Calculated properties

[PET-OMat-S (machine-learned potential)] LaAg2HgSi (I4mm, tetragonal): VRH shear modulus G = 19.90 GPa, E_Hill = 54.52 GPa, elastic stiffness constant C11 = 94.26 GPa, elastic stiffness constant C12 = 55.25 GPa, elastic stiffness constant C13 = 63.78 GPa, elastic stiffness constant C33 = 75.69 GPa